First-principles data

| crystal | symmetry | system | method | remark | result |
|---|---|---|---|---|---|
| NiRh2Bi6 | No. 8 | (001) surface, sites: 2 | RPA, on RPBE's structures | - | adsorption energy of OH in the RPA 0.67 eV |
| AgCu5Ge5BO18 | No. 1 | - | r2SCAN+U | - | largest atomic moment 0.69 μB; magnetisation 0.00 T; lead of parallel spins over the best other order -21.9 meV per magnetic atom |
| Mg7Hg8ReSe8S8 | No. 160 | - | r2SCAN+rVV10 | - | volume 26 Å³/atom |
| BaLaScOsSiO3 | No. 57 | - | r²SCAN | - | shear modulus 60 GPa; Young's modulus 146 GPa |
| Pb2Sn5O14 | No. 136 | - | HSE | - | computed least direct gap 1.76 eV; computed band gap with spin-orbit coupling 1.79 eV |
| Ba2SiH4 | No. 44 | - | r2SCAN+rVV10 | - | density 3.85 g/cm³; energy above competing phases 108 meV/atom; cohesive energy 3.12 eV/atom |
| ZrVIr | No. 38 | He_{i} center | r²SCAN | - | change of the cell's net moment with one He atom added 0.00 μB |
| Zn2SiO4-II | - | neutral V_{O} center | r2SCAN with the RPA's correction | - | energy of a vacancy of O with the RPA's correction 5.57 eV |
| Bi9AuNb4W4O36 | No. 6 | - | r²SCAN | - | bulk modulus 68 GPa |
| LaNi2In2 | No. 12 | (310) surface | RPBE | relaxed again to a volume 9% larger than its try's | adsorption energy of C by RPBE 3.21 eV; adsorption energy of O by RPBE -0.66 eV; adsorption energy of C less that of O by RPBE 3.86 eV |
| T2-MgAl2C2 | - | B_{C} center | the study of a defect (r2SCAN+rVV10, along one configuration coordinate) | - | room-temperature width of the acceptor's emission band 0.40 eV; defect's Huang-Rhys factor 5.8 |
| Zr3In | No. 139 | - | r²SCAN | - | magnetic moment 0.0 μB/atom |
| MoSn15Ge16Si31As | P1 | (001) surface | r²SCAN | - | surface energy 1.0 J/m2 |
| PbHg6Al8Te20 | I-4 | - | HSE | - | computed least direct gap 0.89 eV |
| TaMoO5 | No. 12 | - | r2SCAN+U | the magnetic order is undecided | magnetic moment 0.0 μB/atom |
| Na7CaSi8O7N9 | P1 | - | r2SCAN+rVV10 | - | computed band gap 3.7 eV |